First-principles data

With r²SCAN+rVV10, we obtain for the initially bare rutile GeO2(110) surface at HBr coverage of 1.9 nm⁻² (1.07 nm² surface cell) (remark: from a provisional projection; sensitive to the slab's thickness) a ⟨ICOHP⟩ of intact O–Ge back bonds, before modification, surface O sites taking up 1 added H of -7.64 eV and a post-modification mean ICOHP of surviving back bonds to Ge at surface O bonded to 1 added H of -5.27 eV. Calculations on CH3CHI adsorbed on Ir(111) precovered with 1.9 hfac per nm² (1.61 nm² cell, hfac: hexafluoroacetylacetonate) with rev-vdW-DF2 yield a net Bader charge of the adsorbate of 0.24 e, a ΔWF on adsorption of -0.40 eV and a highest harmonic wavenumber of the adsorbate of 3021 cm-1. With r2SCAN, we obtain for an O atom (bonded to 1 In and 3 Zn; 3.88 Å from the defect) at interstitial H (charge -1; as a hydroxyl; nearest metals In at 2.5 Å, In at 2.5 Å, Zn at 2.5 Å, In at 2.6 Å and In at 2.7 Å) in non-crystalline In–Ga–Zn oxide with [In]:[Ga]:[Zn] = 5:1:3 (remark: such values missed their lab check; a learned potential made the glass; it may ionize in a larger cell; metals trap two of the electrons, and in HSE06 such forms are almost never as stable as charge +1; includes a lasting rearrangement of the glass) a ¹⁷O QCC (C_Q) of 4.12 MHz and an asymmetry η_Q of the quadrupole coupling tensor of 0.85. Calculations on the gas-phase dissociative ionization e⁻ + GaMe3(py) → GaMe3⁺ + pyridine + 2 e⁻ (py: pyridine) with PBE0-D3(BJ)//ωB97X-D3(BJ) (remark: not checked against measurements) yield a thermodynamic threshold energy at 0 K of 9.21 eV.